Simulation summary

Nb₃WSi₂C₆ in P3m1, no. 156 by r2SCAN => average DOS within approximately ±0.4 eV of the Fermi level 0.407 states/eV per atom